Undissociated screw dislocation with interstitial Cu at its core, in Si in Fd-3m (Burgers vector 1/2⟨110⟩, line along ⟨110⟩, core structure: glide set, reconstructed with a double period, one defect per 15.4 Å of line) was studied in r2SCAN (remark: not checked against measurements), where its ε(+1/0) − E_VBM,bulk at the core equals 0.42 eV and its bulk defect level (+1/0) above E_v equals 0.66 eV. Si-terminated IrSi(011) slab (axes b < a < c) carrying adsorbed NH3 was studied in r2SCAN+rVV10//rev-vdW-DF2 (remark: the same calculation in rev-vdW-DF2 missed its lab check), where its binding energy to the surface (negative if bound) equals -1.49 eV. Within rev-vdW-DF2//r2SCAN+rVV10, the reaction O-[C3H9Si]* + Ru(EtCp)2 → O-Ru(EtCp)* + [C3H9Si]EtCp (Ru(EtCp)2 = bis(ethylcyclopentadienyl)ruthenium) at a full inhibitor layer of hexamethyldisilazane (bound by SiMe3(NHSiMe3) + H* → SiC3H9* + SiC3H11N; 2.8 per nm²), less one molecule per cell, on a-SiO2 (4.1 OH/nm²) (1.45 nm² periodic slab model) (remark: not checked against measurements; one patch of a glass that a learned potential made; the separated products may be too high; the slab has a lower form) is found to have a ΔE, separated reactants → separated products of 3.41 eV. Within harmonic transition-state theory on rev-vdW-DF2, the BC(a) → B(a) + C(a) bond-breaking step on the Ru(10-15) slab (remark: this method missed its lab check on barriers) is found to have a log10 of the forward rate coefficient in s⁻¹ at 200 °C of 1.5, a log10 of the forward rate coefficient in s⁻¹ at 300 °C of 3.5, a log10 of the forward rate coefficient in s⁻¹ at 400 °C of 4.9 and a common logarithm of the rate constant of the back reaction in s⁻¹ per site, at 300 °C and unit coverages of 2.1. Within r2SCAN, 1/2[1-11](110) slip in V in Im-3m (in-plane biaxial strain of −2% (negative = compressive)) (remark: not checked against measurements) is found to have an unstable stacking fault energy γ_usf with relaxation only normal to the slip plane of 682 mJ/m², a fractional slip displacement at the energy maximum, relaxed only along the plane normal of 0.5 and a τ_max (relaxed only along the normal) of 8.37 GPa. Hf(NEtMe)4 adsorbed on hydroxylated bixbyite Y2O3(111), with 3.1 bridging OH per nm² (molecular adsorbate, areal density 0.52 nm⁻²) was studied in r2SCAN+rVV10 (remark: at best metastable, as a reacted form is lower in r2SCAN+rVV10; a bond of the surface opens), where its E_def(surface) equals 0.94 eV, its adsorbate distortion energy equals 1.81 eV, its E_int between the deformed adsorbate and surface equals -4.97 eV and its ΔE_c,nl on adsorption (nonlocal dispersion term) equals -1.12 eV. Within HSE06 on r2SCAN+rVV10 geometries, polar orthorhombic (Pca21) HfO2 with Ca on 3.12% of the cation sites and compensating vacancies on 1.56% of the O sites ((001) film at -3% biaxial strain, one quasi-random Hf31CaO63 cell, uniform polarization reversal with the polar and spacer layers swapping roles) (remark: not checked against measurements) is found to have a polarisation switching barrier of 76.1 meV per formula unit. the reactant complex of the gas-phase ligand exchange CuI + Si2H6 → CuH + SiH3SiH2I (singlet) was studied in r2SCAN-D4//ωB97X-D3(BJ) (remark: not checked against measurements), where its relative enthalpy at 298 K (vs. separated reactants) equals -124.5 kJ mol⁻¹. Within r2SCAN, Cu substituting for Sc at the Σ5 (310)[001] symmetric tilt grain boundary in L12 Al3Sc (0.95 solute atoms per nm²) (remark: not checked against measurements) is found to have a most-stable-site segregation energy, bulk Al3Sc same-site reference, negative when bound of -1.01 eV. Within B3LYP-D4/C-PCM, the third transition state in the aqueous cleavage of the Si-Si bond of Si(NH2)3-SiH3 (a cluster model of silicon-rich nitride) by HF (3 further explicit waters, etchant at 1 mol/L, associative path; at this point: 2 H transfers) is found to have a Si–Si(leaving group) distance of 2.366 Å and a magnitude of the imaginary wavenumber of 1052 cm⁻¹. the reaction CH3* → CH2* + H* on Mo(110) precovered with 7.1 CH3 per nm² (1.12 nm² cell) was studied in optB88-vdW//rev-vdW-DF2 (remark: the same calculation in rev-vdW-DF2 missed its lab check on clean surfaces' barriers; the layer rearranges into a higher form than its reference, and a lower one may exist), where its reverse barrier height, E_b,rev, from products at infinite separation on the surface equals 0.92 eV. O_i in a-In-Ga-O (In:Ga = 2:1) (at a site where it rests at charge 0 as a peroxide ion, with O bonded to In at 2.18 Å, In at 2.23 Å, In at 2.26 Å, and O bonded to In at 2.17 Å, In at 2.43 Å, In at 2.56 Å, Fermi level at the conduction band minimum, against ½O2) was studied in HISS (remark: a learned potential made the glass; not checked against measurements, and a related check on crystals missed; a single hole may be bound too weakly; one site in one model), where its formation energy at charge -1 equals 0.36 eV. Within r2SCAN, a Zn atom (bonded to 4 O; 3.83 Å from the defect) at an O vacancy holding one H (charge +1; as H on metal; the missing O was bonded to 2 In and 2 Ga; nearest metals Ga at 1.8 Å, In at 2.1 Å, Ga at 2.3 Å, In at 2.5 Å and In at 3.6 Å) in amorphous InGaZnO4 (cooled at 270 K/ps) (remark: not checked against measurements; a learned potential made the glass; without the cell's charged background, about 0.2 eV higher per unit of positive charge; with the core hole its sign may differ) is found to have an initial-state Zn 1s core-level shift (CLS) from the mean Zn binding energy in the defect-free film of 0.25 eV and an initial-state chemical shift of the Zn 1s XPS binding energy from the same atom's defect-free value of 0.09 eV. gaseous B(SiCl3)Cl2 (name: dichloro(trichlorosilyl)borane) was studied in ωB97M-V without VV10//ωB97X-D3(BJ) (remark: not checked against measurements), where its mean electronic polarisability at zero frequency equals 15.8 Å3. the TeH + I channel of gas-phase TeHI dissociation was studied in r2SCAN-D4//ωB97X-D3(BJ) (remark: not checked against measurements), where its ΔE_diss(0 K) equals 1.58 eV. Re_Ga in gallium arsenide (GaAs) (with 1 × 10²⁰ cm⁻³ of charge-neutral defects) was studied in PBEsol (partly with r2SCAN force constants) + T-matrix and Boltzmann transport (remark: the same calculation in r2SCAN missed its lab check; from a small supercell, whose images affect the defect strongly), where its lattice thermal conductivity κ_L at 300 K in the mass-only approximation for defect scattering equals 22.8 W/(m K) and its lattice thermal conductivity at 300 K with defect scattering from force-constant changes only equals 29.8 W/(m K). dissociative electron attachment to gas-phase InF3(THF) yielding F and InF2(THF)⁻ as a loosely bound ion–neutral complex (thf: tetrahydrofuran) was studied in r2SCAN-D4//ωB97X-D3(BJ) (remark: not checked against measurements), where its minimum energy thermochemically required for the reaction at 0 K equals 2.12 eV. dissociative ionization of gaseous AsFBr into AsBr + F⁺ + 2 e⁻ by electron impact was studied in r2SCAN-D4//ωB97X-D3(BJ) (remark: not checked against measurements), where its minimum energy thermochemically required for the reaction at 0 K equals 21.87 eV. adsorption system of H2 on hydroxylated Al2O3(0001) (α phase), 15.3 bridging OH nm^-2 (molecular adsorbate, areal density 0.73 nm⁻²) was studied in RPBE-D3//r2SCAN+rVV10 (remark: not checked against measurements), where its ΔE_ads (negative means binding) equals -0.12 eV. Within r2SCAN, boron trapped by the aluminum vacancy in Os-Al compound OsAl in Pm-3m (B neighbouring 8 Os and 6 Al, vacancy creation included, B dissolved from rhombohedral α-B, Al removed to its elemental phase) (remark: not checked against measurements) is found to have a solution energy without ZPE correction of 2.20 eV. Within ωB97X-D3(BJ), gaseous SiMe(NC4H8)⁺ (doublet, cation of: methyl(pyrrolidino)silicon) is found to have a vibrational zero-point energy of 4.298 eV. layered hexagonal (held flat) AlN with Ca on 8.33% of the cation sites and Si on 8.33% of the cation sites (clamped to the wurtzite phase's (0001) plane at -1% biaxial strain, one quasi-random Al40Ca4Si4N48 cell) was studied in HSE06 on r2SCAN+rVV10 geometries (remark: not checked against measurements), where its energy above the wurtzite film equals 543.5 meV per formula unit. Within r2SCAN-D4//ωB97X-D3(BJ), the reactant complex of the gas-phase reaction Hf(CH3O)3Cp + cyclo[OSiH2OSiH2OSiH2] → Hf(OSiH2OSiH2OSiH2(cyclo[CHCHCHCHCH]))(CH3O)3 (singlet; second reactant: a molecular model of a siloxane ring of three Si; surface modeled: silica) (remark: not checked against measurements) is found to have a relative enthalpy at 298 K (vs. separated reactants) of -53.5 kJ mol⁻¹. Within scalar-relativistic r2SCAN, an isolated system of one neutral phosphorus atom and one neutral krypton atom (energetically lowest electronic state obtained) is found to have an energy of the HOMO with the atoms 3 Å apart of -6.01 eV, an energy of the HOMO with the atoms 3.25 Å apart of -6.32 eV and an energy of the HOMO with the atoms 3.5 Å apart of -6.50 eV. Within HISS, an O vacancy close to the interface of polar 4H-SiC surfaces with nitrided SiO2 (2.3 Å into the amorphous SiO2 film, measured from interface 2 (C-polar (000-1) surface of 4H-SiC in contact with nitrided SiO2), site with 2-fold coordination to Si) (remark: one site in one model; not converged with the cell's size; the same calculation in HSE06 missed its lab check) is found to have an effective Hubbard correlation energy U of the defect at charge +1 of -0.63 eV. the reaction SiF3CH3* → SiF2CH3* + F* on Si-terminated NiSi2(111) was studied in RPBE//rev-vdW-DF2, where its TS energy vs. gas-phase reactant equals 1.60 eV. Within r2SCAN, the N_Ge–Sb_Ge center in Ge (at the measured lattice, charge 0, C3v symmetry, local vibrational mode: the only one, 2-fold degenerate) is found to have a harmonic vibrational wavenumber of 565 cm⁻¹, a harmonic vibrational frequency (64-site supercell, single k-point) of 583 cm⁻¹ and a localised-mode wavenumber in the harmonic approximation for ¹⁵N rather than ¹⁴N on the defect's N site of 547 cm⁻¹. Within r2SCAN + SOC, YMgAg in P-62m (r2SCAN structure) is found to have a ρλ along the a axis at constant λ of 22.3 ×10⁻¹⁶ Ω m², a c-axis ρ₀λ figure of merit in the constant-mean-free-path approximation of 9.05 ×10⁻¹⁶ Ω m² and a resistivity times electron mean free path (same λ for all states, from the directional mean of the conductivity) of 15.0 ×10⁻¹⁶ Ω m². Within PBEsol ΔSCF on r2SCAN geometries, a Hf atom (bonded to 6 O at 1.95 to 2.20 Å; bonded to the added O; 3.9 Å into the amorphous HfO2 from the electrode's outer plane) at interstitial O (4.3 Å into the amorphous HfO2 from the electrode's outer plane) in a stack of amorphous HfO2 between TiN(001) electrodes with 5.2 more O per nm² (remark: atoms' shifts narrowly missed their lab check; one small model of the interface; the stack has a lower, rebuilt form; includes a wider rearrangement of the stack; atoms move off their sites; the shift's zero is unsure by a few tenths of an eV; the frozen core made Hf's shifts 21% too large in test molecules) is found to have a Hf 4f CLS vs. the mean BE 3–5.5 Å from the metal in defect-free a-HfO2 of -0.24 eV, an initial-state component of the Hf 4f CLS vs. the mean line in defect-free a-HfO2 at 3–5.5 Å from the metal of -0.29 eV and a final-state binding-energy shift ΔE_final of Hf 4f w.r.t. the site average in pristine a-HfO2 at a distance of 3 to 5.5 Å from the metal of 0.05 eV. Within RPBE//r2SCAN+rVV10, the reaction Sn* + 4 F* + 4 Hhfac(g) → Sn vacancy + Sn(hfac)4(g) + 4 HF(g) at a top Sn atom (originally bonded to 6 F) on (001)-oriented SnF4 surface (in-plane supercell area: 1.65 nm2) (remark: r2SCAN+rVV10 missed its lab check on which materials etch) is found to have an overall reaction energy, normalized per atom removed of 3.04 eV. Ni-site S at the commensurate NiAl(110)/3C-SiC(111) heterointerface, Si-terminated on the SiC side (areal solute density 1/1.16 nm⁻², commensurate 10:14 surface cells, θ = 10.9°, ε(SiC) = 1.4%, -0.6%) was studied in PBEsol (remark: not checked against measurements; an idealized interface, with no sites tried inside the SiC), where its impurity segregation energy at the most favourable site with respect to a substitutional lattice site in bulk NiAl (negative = exothermic) equals -2.05 eV. Within r2SCAN+rVV10, Ca-Zr co-doped wurtzite AlN with 8.33% Ca and 8.33% Zr on the cation sites ((0001)-oriented film at +1% biaxial strain, single Al40Ca4Zr4N48 special quasirandom structure, monodomain) (remark: this method missed its lab check) is found to have a substrate-clamped piezoelectric constant d33,f in the out-of-plane direction of 7.43 pm/V.